Simulation summary

compound, symmetry, theory, remark, HfNbO4–ZrNbO4 mixing energy (P-4m2 endmembers as reference) [meV per atom]
ordered Hf0.5Zr0.5NbO4, "I-42m, #121", r2SCAN, doubtful: it includes the strain energy of another functional's geometry, -0.049